Calculated properties

YAuS$_2$ (space group C2/c); r²SCAN+rVV10; cell volume per atom 24.4 A^3/atom
Ge$_3$SCl$_4$ (space group Cc); r²SCAN+rVV10; m$_h$* along b 2.9 m0; m$_h$* (2° from c) 4.3 m0; effective hole mass along a direction tilted 2° from the normal to the b–c plane 15 m0
Mg$_{14}$MnFeO$_{16}$ (space group P4/mmm); r²SCAN+U; DOS effective mass m$_d$* of the conduction band 16 m0; effective density of states in the conduction band at 300 K 1.6e+21 cm⁻³; energy separation to the next conduction band of the same spin 0.00 eV; hole mass 3.0 m0; hole density-of-states effective mass 3.3 m0; N$_V$ (300 K) 1.5e+20 cm⁻³
Sr$_2$PtSn$_3$ (space group Fmmm); r²SCAN; unscreened Drude plasma energy 2.98 eV; minimum unscreened plasma energy over polarizations 2.20 eV; energy of the lowest plasmon mode 11.75 eV; solar absorptivity of the opaque material 54 %; T$_{vis}$ of a 10 nm film 32 %; hyperbolic bandwidth 0.00 eV
V$_{12}$Zn$_3$Ge (space group Pmmm); r²SCAN; ⟨V$_{Bader}$⟩(V) 12.6 Å^3; ⟨V$_{Bader}$⟩(Zn) 16.4 Å^3; ⟨V$_{Bader}$⟩(Ge) 19.1 Å^3
Cs$_3$BaMg$_2$F$_9$ (space group P-3m1); HSE06; calculated VBM–CBM gap 8.82 eV
LaPt$_2$B (space group P6$_2$22); r²SCAN; La 5d PDOS per atom integrated over occupied states 2.0; centre of gravity of the occupied La 5d states with respect to the Fermi energy -3.44 eV; La 4f PDOS per atom integrated over occupied states 0.2; centre of gravity of the occupied La 4f states with respect to the Fermi energy -2.90 eV; Pt 5d PDOS per atom integrated over occupied states 8.8; centre of gravity of the occupied Pt 5d states with respect to the Fermi energy -3.86 eV
Ba$_2$Zn$_3$GaAl$_4$ (space group P-4m2); r²SCAN; cell volume per atom 22.4 A^3/atom